Simulation summary

1. ordered BiI0.5Br0.5 (C2/m, #12): MACE-MPA-0+D3(BJ) (machine-learned potential) (remark: doubtful: the cell and its end members may not have kept one structure) ΔH_mix relative to BiI (C2/m) and BiBr (C2/m) -0.036 meV/atom
2. ordered BiI0.75Br0.25 (Cm, #8): r2SCAN (remark: doubtful: it includes the strain energy of another functional's geometry) ΔH_mix relative to BiI (C2/m) and BiBr (C2/m) 2.855 meV/atom